Simulation summary

When Bi$_3$OTe$_3$ [P6$_3$/m, no. 176] is calculated with r2SCAN+rVV10, the bare plasma frequency ω$_{pl}$ is 4.18 eV, the Fermi-surface rms average of v$_F$ is 11.0 ×10⁵ m/s, the ρ$_{0λ}$ product is 32.8 ×10⁻¹⁶ Ω m², the smallest principal plasma frequency is 0.72 eV, the maximum plasma energy ħω_p is 7.17 eV and the product of resistivity and electron mean free path along the most favourable axis is 11.2 ×10⁻¹⁶ Ω m². We ran DFT (r2SCAN) on Y$_5$Ag$_4$In [P4/mmm, no. 123] and found that its interband part of Im ε(ω) at a photon energy of 0.5 eV is 71, its interband part of Im ε(ω) at a photon energy of 0.75 eV is 38, its interband part of Im ε(ω) at a photon energy of 1 eV is 18, its interband part of Im ε(ω) at a photon energy of 1.25 eV is 16, its interband part of Im ε(ω) at a photon energy of 1.5 eV is 13 and its interband part of Im ε(ω) at a photon energy of 2 eV is 11. We ran DFT (r2SCAN) on Zr$_{10}$CoBi$_6$ [P$\bar{3}$1m, no. 162] and found that its volume per atom is 22.9 Å3/atom. We ran r2SCAN+U+rVV10 on MnSb$_2$H$_4$F$_{16}$ [P$\bar{1}$, no. 2] and found that its magnitude of m$_s$(Mn) with SOC is 4.27 μB and its total spin moment (SOC included) is 5.00 μB per formula unit. We ran r2SCAN+rVV10 on Rb$_5$CoO$_2$Se [P4/mmm, no. 123] and found that its mean Bader atomic volume of rubidium is 29.4 Å^3, its mean Bader atomic volume of cobalt is 32.4 Å^3, its mean Bader atomic volume of oxygen is 16.8 Å^3 and its mean Bader atomic volume of selenium is 53.0 Å^3. We ran DFT (r2SCAN) on La$_{12}$Co$_6$Ga [Im$\bar{3}$, no. 204] and found that its partial DOS of La 5d states at E$_F$ per eV and La atom is 0.61, its partial DOS of La 4f states at E$_F$ per eV and La atom is 0.072, its partial DOS of Co 3d states at E$_F$ per eV and Co atom is 0.70, its partial DOS of Ga 4s states at E$_F$ per eV and Ga atom is 0.015 and its partial DOS of Ga 4p states at E$_F$ per eV and Ga atom is 0.89. When the Mössbauer signal from 119Sn nuclei in Ca$_3$Sn [P6$_3$/m, no. 176] is calculated with DFT (r2SCAN), the Sn isomer shift δ (vs. CaSnO$_3$ or SnO$_2$) is 1.76 mm/s, the Mössbauer quadrupole splitting of tin is 0.16 mm/s, the Sn-site V$_{zz}$ is -1.95 ×10²¹ V/m² and the asymmetry parameter η of the Sn EFG tensor is 0.00. We ran hybrid DFT (HSE06) on BeP$_2$ [P4$_1$2$_1$2, no. 92] and found that its calculated E$_g$ is 2.10 eV. We ran DFT (r2SCAN) on MnIr$_2$Pt [P4/mmm, no. 123] and found that its real part of the dielectric constant at a wavelength of 633 nm is -11 and its imaginary permittivity ε″ at 633 nm is 29. When HgSnPo [P4/nmm, no. 129] is calculated with r2SCAN+rVV10, the n(Po 6p) per atom summed over filled states is 4.2 and the occupied Po 6p band centre relative to E$_F$ is -2.81 eV. We ran r2SCAN+rVV10 on C$_{10}$H$_{12}$N$_8$S$_2$Zn [C2/c, no. 15] and found that its electron effective mass m$_e$* along the b direction is 4.6 m₀, its m$_e$* (9° from [101]) is 9.5 m₀ and its m$_e$* (10° from [10$\bar{1}$]) is 25 m₀. When Co4Ir [I4/m] is calculated with DFT (r2SCAN), the volume per atom is 11.8 Å3/atom.